First-principles data

[RPBE] Cu2HgS2Se2Sn [C2, monoclinic], compare: mixture: V0 (RPBE) = 24.69 Å3/atom, RPBE enthalpy of formation ΔHf at 0 K = -0.211 eV atom⁻¹
[r²SCAN] 6H-BaFeO3 [P6_3/mmc, hexagonal], (11-22) slab: E_surf = 1.0 J m-2
[r²SCANh] Al7InLa7O24Ti [P1, triclinic] (remark: the magnetic order is undecided): net magnetization = 0.0 μB/atom
[r²SCAN+rVV10] Ag3Au4 [Immm, orthorhombic]: bulk modulus K = 143 GPa